DFT results

| crystal | space group | system | functional | remark | result |
|---|---|---|---|---|---|
| SiOCH model surface of methylated a-SiO2 (2.8 Si-CH3/nm², 1.4 OH/nm²) | - | bis(ethylcyclopentadienyl)ruthenium adsorbed on a full inhibitor layer of 1,3-diisopropylimidazol-2-ylidene (bound by IiPr + H* → C9H17N2*; 0.7 per nm²), 1.45 nm² supercell | transition-state theory on rev-vdW-DF2//r2SCAN+rVV10 | not checked against measurements; one patch of a glass that a learned potential made; the slab may have a lower form; with estimated vibrations | Arrhenius E_des for intact molecular desorption at 250 °C 0.68 eV; log10 of the first-order rate constant for molecular desorption in s⁻¹ at 150 °C 10.2; log10 of the first-order rate constant for molecular desorption in s⁻¹ at 250 °C 11.7; log10 of the first-order rate constant for molecular desorption in s⁻¹ at 350 °C 12.8 |
| low-density a-InGaZnO4 (5.53 g/cm³) with interstitial O | - | at a site where it rests at charge 0 as a peroxide ion, with O bonded to Zn at 2.05 Å, Zn at 2.05 Å, Zn at 2.35 Å, and O bonded to Zn at 2.14 Å, In at 2.20 Å, In at 2.26 Å | DD-PBE0 | a learned potential made the glass; not checked against measurements, and a related check on crystals missed; a single hole may be bound too weakly; one site in one model | (0/−) acceptor level below the conduction band 1.25 eV; (−/2−) double acceptor level below the conduction band 1.66 eV; (0/−) acceptor level above the valence band 2.42 eV; (−/2−) double acceptor level above the valence band 2.02 eV |
| amorphous In-Ga mixed oxide with a molar In-to-Ga ratio of 1:1 | - | O atom (bonded to 1 In and 2 Ga at 1.81 to 2.23 Å), quenched structure 2, no defects | r2SCAN meta-GGA | such values missed their lab check; a learned potential made the glass | NQCC C_Q for ¹⁷O 4.87 MHz; quadrupolar asymmetry parameter η_Q 0.58 |
| the reaction Ru(CH2CHCH2)* + O* → Ru(CH2CHCH)* + OH* on Ru(0001) | - | - | harmonic transition-state theory on rev-vdW-DF2 | this method missed its lab check on barriers | log10(k_f/s⁻¹) at 200 °C, per site at unit coverages -3.0; log10(k_f/s⁻¹) at 300 °C, per site at unit coverages -0.3; log10(k_f/s⁻¹) at 400 °C, per site at unit coverages 1.5; 300 °C reverse rate constant per site at unit coverages, log10(k/s⁻¹) 3.7 |
| (C_O + F) near the a-SiO2/a-InGaZnO4 interface (model 2) | - | at a depth of 2.0 Å in amorphous InGaZnO4 from interface 1 | HSE06 hybrid DFT | one site in one model; one charge is only metastable; the glass itself may hold the carrier; includes a wider rearrangement of the stack; this method missed its lab check | (+3/+2) charge transition level above the VBM of amorphous InGaZnO4 3.40 eV; (+3/+1) charge transition level above the VBM of amorphous InGaZnO4 2.70 eV |
| hydrogen-passivated silicon (001) 2×1 surface at +1.5% strain parallel to the surface | - | reaction SiH4(g) + H* → SiH3* + H2(g) (exchange with a surface group; the molecule's Si atom gives one of its own H atoms to the leaving group, and takes the surface's) at a surface Si atom, 2.44 nm² surface cell | transition-state theory on r2SCAN+rVV10 | not checked against measurements | log10(rate/s⁻¹) per free site from the gas at 1 Torr, 400 °C -11.2; log10(rate/s⁻¹) per free site from the gas at 1 Torr, 600 °C -7.3; log10(rate/s⁻¹) per free site from the gas at 1 Torr, 800 °C -4.8; log10(rate/s⁻¹) per free site from the gas at 1 Torr, 1000 °C -3.1 |
| transition state of the gas-phase oxidative addition Ru(tmm)(CO)2 + HI → RuH(tmm)I(CO)2 | - | singlet path; tmm: trimethylenemethane | ωB97X-D3(BJ) | - | absolute value of the imaginary frequency 605 1/cm; net charge of the first reactant fragment from Hirshfeld population analysis -0.15 e |
| gaseous NbCl5(AsH3) | - | name: (arsine)pentachloroniobium | PBE0-D3(BJ)//ωB97X-D3(BJ) | not checked against measurements; DFT may falsely share the charge between the ion's pieces | IP_ad (cation is a complex of weakly interacting fragments) 9.06 eV |
| amorphous hydrogenated silicon carbonitride (a-SiCN:H) containing 39 at.% hydrogen (Si36N22C28H54 model) | - | reaction Si-C + H2O → Si-OH + H-C of one molecule with one Si-C bond, one typical bond, r = 1.89 Å, θ(Si–C–X) = 107°/110°/115°, nearest neighbors of attacked Si: 3 N and 1 C, of leaving C: 2 H and 2 Si | PBE0-D3(BJ) on r2SCAN+rVV10 geometries | the glass is a bond-switching model | calculated band gap at Γ of the host cell before the molecule is added 5.46 eV; calculated Γ–Γ gap of the periodic cell at the reactant-complex geometry 5.50 eV; calculated Γ-point band gap of the cell at the transition state 5.27 eV; calculated Γ-point band gap of the product supercell 5.43 eV |
| gas-phase dissociation GeMe2I2⁻ → GeMeI2⁻ + CH3 | - | - | ωB97M-V//ωB97X-D3(BJ) | not checked against measurements | ΔE of dissociation at 0 K 1.35 eV |
| loss of one F atom from adsorbed TaF4 to the surface, forming TaF3* and F*, on Al-terminated Al3Ta(110) | - | - | rev-vdW-DF2 | this method puts whole depositions too far uphill | reaction energy with each species adsorbed separately 0.27 eV |
| Ga(acac)3 on α-Al2O3(0001) bearing 15.3 nm⁻² bridging OH | - | undissociated, 0.73 molecules/nm² | r2SCAN+rVV10 | - | sum of the net atomic Bader charges over the adsorbate 0.02 e; vacuum energy level shift on adsorption -0.56 eV |
| clean W(110) surface | - | reaction Mo(cht)(CO)3 → C10H7MoO3* + H* (by C-H scission; Mo(cht)(CO)3 = tricarbonyl(cycloheptatriene)molybdenum) at a full inhibitor layer of acetic acid (bound by AcOH → C2H3O2* + ½ H2; 7.4 per nm²), less one molecule per cell,, 1.48 nm² supercell, gas pressure 10 Pa | transition-state theory on rev-vdW-DF2//r2SCAN+rVV10 | not checked against measurements; a lower path may exist; with estimated vibrations | log k (base 10, k in s⁻¹) for the surface reaction from the adsorbed state at 250 °C -19.3 |
| fcc Ir(111) / ~5 Å melt-quenched TiN / fcc Ir(111) junction | - | most stable of 3 small sampled cells, bottom-to-top order, close-packed rows aligned, the two electrodes aligned | DFT (PBEsol) | the same calculation in r2SCAN missed its lab check; a learned potential made the glass; the film has reacted with the leads | W_sep (rigid) at the weakest rigid cut 4.59 J m⁻²; relaxed work of separation at the weakest unrelaxed cut 4.32 J m⁻²; rigid work of adhesion of the bottom Ir/TiN interface 4.69 J m⁻²; unrelaxed W_ad, TiN/upper Ir 4.74 J m⁻² |
| zinc blende Al0.67Sc0.33N doped with 2.08% La on the cation sites | - | no applied stress, one SQS realization with cell contents Al31Sc16LaN48 | r2SCAN meta-GGA | not checked against measurements | energy referenced to the wurtzite polymorph 112.1 meV per formula unit |
| beta-Si3N4 | P63/m | Al on Si's site next to interstitial O, in its lowest form at each charge | DD-r2SCAN | not checked against measurements | relaxation volume for q = -1, E_F at the VBM 6.5 Å^3; trace of the relaxation volume tensor for q = -1, E_F at the CBM 4.3 Å^3; linear strain dependence of the formation energy under in-plane biaxial tension on (001), defect charge -1, Fermi level pinned at the valence band edge -122 meV/%; strain derivative of the defect formation energy for uniaxial stress along [100] (tensile strain positive), charge state -1, E_F at the VBM, minimum over defect orientations -88 meV/%; upper limit over orientations of the formation energy vs. tensile strain slope, uniaxial stress along [100], charge -1, Fermi energy at the valence band edge -8 meV/% |
| aqueous cleavage of the Ge-Si bond of Ge(OSiH3)2(SiH3)-SiH3 (a cluster model of SiGe under its native oxide) by F⁻ | - | associative attack at 1 molar etchant, with 3 more water molecules included explicitly | r2SCAN-D4/SMD//B3LYP-D4 | this method missed its lab check | G_rel of the reactant complex (RC) at 25 °C, with the infinitely separated reactants set to zero 8.9 kJ mol⁻¹; G_rel of the 1st intermediate (adduct, T = 25 °C, referenced to separated reactants) 14.1 kJ mol⁻¹; Gibbs energy of the second transition state relative to the separated reactants (Ge-O forms and Ge-Si breaks, 25 °C) 132.1 kJ/mol; G(INT2) − G(separated reactants) at 25 °C (bond broken, new group on the center) 119.1 kJ mol⁻¹; G_rel of the product complex (25 °C, reference: infinitely separated reactants) -13.3 kJ mol⁻¹ |
| *MoO(OH)I2 + *H → *MoOI2 + *H2O on Mo(321) | - | - | RPBE//rev-vdW-DF2 | a bond is so stretched that an adsorbate may be little more than its pieces; the path may rise further; the barrier may be far too high, as the path may not begin at the reactant's lowest pose; only an estimate, as no saddle converged | activation barrier from reactants adsorbed at infinite separation 2.11 eV |
| AlH(hfac) adsorbed on Ir(111) | - | hfac: hexafluoroacetylacetonate | rev-vdW-DF2 | a bond is so stretched that an adsorbate may be little more than its pieces; some starts fell apart, so it may be short-lived | Bader net charge Q_ads 0.54 e; adsorbate-induced work function change, one adsorbate per 1.61 nm² -0.16 eV; harmonic ν_max of the adsorbate 3042 1/cm |
| amorphous HfO2 with 6.7 OH/nm² | - | reaction MoO2Cl2 → MoO2Cl* + Cl* at a full inhibitor layer of butanethiol (bound by BuSH + OH* → C4H9S* + H2O; 3.3 per nm²), less one molecule per cell,, 1.19 nm² supercell | optB88-vdW//r2SCAN+rVV10 | not checked against measurements; in the adsorbed product the ligand only bridges to the surface; one patch of a glass that a learned potential made | reaction energy to the adsorbed products, relative to the separated reactants -1.23 eV |
| reaction Rh(acac)(CO)2(g) + 27/4 O2(g) → Rh(s) + 7 CO2(g) + 7/2 H2O(g) | - | acac: acetylacetonate | rev-vdW-DF2 | this method missed its lab check, putting depositions too far uphill | electronic reaction energy ΔE_r -28.59 eV; reaction free energy at 200 °C with each gas at 1 bar -29.95 eV; reaction free energy at 300 °C with each gas at 1 bar -30.25 eV; reaction free energy at 400 °C with each gas at 1 bar -30.56 eV |
| clean TiN(100) | - | reaction MoF6 → MoF5* + F* at a full inhibitor layer of 3-hexyne (bound by hexyne → C6H9* + ½ H2; 2.8 per nm²), less one molecule per cell,, 1.78 nm² supercell, gas pressure 10 Pa | transition-state theory on optB88-vdW//r2SCAN+rVV10 | not checked against measurements; an unconfirmed saddle; its electronic state is in doubt; with estimated vibrations | Arrhenius activation energy referenced to the adsorbed state at 400 °C 0.49 eV; log k (base 10, k in s⁻¹) for the surface reaction from the adsorbed state at 400 °C 9.6; log10 of the rate constant of the reverse reaction in s⁻¹ at 400 °C -2.0; base-10 logarithm of the reactive sticking coefficient, 400 °C 0.0 |
| anatase TiO2 with 2 Sc for Ti and 2 F for O in 8 formula units | - | lowest arrangement found, stress-free, space group C2/m, the ideal anatase cell's axes a ≤ b | PBEsol on r2SCAN+rVV10 geometries | not checked against measurements | mean Born dynamical charge of scandium in the a direction 3.92 e; average Born effective charge of Sc along the b axis 4.53 e; Born effective charge along c averaged over all Sc ions 4.77 e; mean Born dynamical charge of titanium in the a direction 5.77 e; average Born effective charge of Ti along the b axis 6.23 e; Born effective charge along c averaged over all Ti ions 4.65 e |
| atomic O adsorbed on Al/Sc-terminated Al3Sc(111) | - | - | r2SCAN+rVV10//rev-vdW-DF2 | the same calculation in rev-vdW-DF2 missed its lab check | energy of formation from H2O(g) and H2(g) -2.27 eV |